Simulation summary

formula & symmetry & case & method & atomic volume [Å3/atom] \\
\hline
Au$_{3}$AgSn$_{4}$ & R3 & biaxially strained by +0.5% in the (0001) plane & PET-OMAD-S (machine-learned potential) & 21.2 \\